Computed values

According to r²SCAN, the complex formed by Si on the Hf site and an interstitial H atom in monoclinic hafnium oxide (charge state -1) (remark: such values missed their lab check, which had only other elements) has an initial-state Hf 4f binding-energy shift from the perfect crystal (one atom 3.4 Å from the defect's centre, the lower in value of 2 sorts there) of -0.33 eV, an initial-state Hf 4f binding-energy shift from the perfect crystal (one atom 3.4 Å from the defect's centre, the higher in value of 2 sorts there) of 0.06 eV, an initial-state Hf 4f binding-energy shift from the perfect crystal (mean over 2 atoms 3.5 Å from the defect's centre) of -0.38 eV and an initial-state Hf 4f binding-energy shift from the perfect crystal (one atom 3.6 Å from the defect's centre) of -0.39 eV.
At the r²SCAN level, the complex formed by Ga on the Hf site and N on the O site in ordered Hf0.5Zr0.5O2 [Pc, No. 7] (ferroelectric orthorhombic phase with alternating (001) planes of Hf and Zr, q = -2, at the O site neighboring 2 Hf at 2.12–2.24 Å and 2 Zr at 2.15–2.26 Å) (remark: such values missed their lab check, which had only other elements; the frozen core may make Hf's shifts 10 to 20% too large) shows an initial-state Hf 4f binding-energy shift from the perfect crystal (one atom 2.8 Å from the defect's centre) of -0.67 eV.
According to r²SCAN, N on the O site in zircon-type hafnium silicate (charge state -1) (remark: such values missed their lab check, which had only other elements; the frozen core may make Hf's shifts 10 to 20% too large) has an initial-state Hf 4f binding-energy shift from the perfect crystal (one atom 2.0 Å from the defect's centre) of -0.97 eV and an initial-state Hf 4f binding-energy shift from the perfect crystal (one atom 2.1 Å from the defect's centre) of -0.79 eV.